First-principles data

binary-encounter-Bethe (BEB) theory on Hartree-Fock orbitals with an ωB97M-V threshold run on gaseous WO2F2, name: difluorodioxotungsten (remark: not checked against measurements; Hartree-Fock's electronic state may differ from DFT's) finished: maximum of the total ionization cross section σ_ion(E) for electron collisions = 7.63 Å², position of the maximum in the electron ionisation cross-section = 112 eV
binary-encounter-Bethe (BEB) theory on Hartree-Fock orbitals with an ωB97M-V threshold run on gaseous [NbF5]2, name: niobium pentafluoride dimer (remark: not checked against measurements; its ionization threshold is unsure; Hartree-Fock's electronic state may differ from DFT's) finished: maximum of the total ionization cross section σ_ion(E) for electron collisions = 15.2 Å², position of the maximum in the electron ionisation cross-section = 129 eV
binary-encounter-Bethe (BEB) theory on Hartree-Fock orbitals with an ωB97M-V threshold run on gaseous Sc(OH)2, name: dihydroxoscandium (remark: not checked against measurements; Hartree-Fock's electronic state may differ from DFT's) finished: maximum of the total ionization cross section σ_ion(E) for electron collisions = 7.61 Å², position of the maximum in the electron ionisation cross-section = 78 eV
binary-encounter-Bethe (BEB) theory on Hartree-Fock orbitals with an ωB97M-V threshold run on gaseous SbH2(NCO), name: dihydrido(isocyanato)antimony (remark: not checked against measurements) finished: maximum of the total ionization cross section σ_ion(E) for electron collisions = 8.85 Å², position of the maximum in the electron ionisation cross-section = 74 eV